Compound & Case & Functional & Remark & Average magnitude of the ⁷¹Ga quadrupole coupling constant C_Q over all Ga atoms [MHz] & Mean abs(C_Q) of ⁷¹Ga (21 sites, Ga–O CN = 4) [MHz] & Mean abs(C_Q) of ⁷¹Ga (3 sites, Ga–O CN = 5) [MHz] \\
\hline
amorphous InGaZnO$_4$ with a low mass density of 5.24 g cm⁻³ & 24 Ga atoms, defect-free, melt-quenched sample 3 & LAK on r2SCAN geometries & such values missed their lab check; a learned potential made the glass & 16.8 & 17.0 & 14.8 \\